Calculated properties

[DFT (LDA)] ordered HfS1.5Se0.5 (Pm, No. 6), -1.5% biaxial strain in the (100) plane: strain energy per atom = 6.040 meV atom⁻¹, average of the two in-plane principal stresses (tension taken as positive) = -2.708 GPa
[DFT (PBEsol)] Sn2Ge7Si3 (P3m1), +3% shear strain between [1-100] and [11-20]: strain energy per atom = 2.580 meV atom⁻¹, shear stress = 0.984 GPa